Calculated properties

MnGaB (space group Cmmm, orthorhombic) by PBEsol → E_form -0.37 eV per atom
Na5InO4 (space group Pmmn), F substituting for O (site 1 of 2), 1 in 16 by r²SCAN+D3(BJ) → ΔE_sub -0.52 eV
Co2P (space group P-62m), Au substituting for Co (4-fold site), 1 in 18 by rMS-RPBEl (remark: doubtful: it includes the strain energy of another functional's geometry) → ΔE_sub 2.08 eV
(1 1 0) Mg5LaAg4 surface (space group P4/mmm, tetragonal), film thickness 9.3 Å by LDA → work function Φ 3.96 eV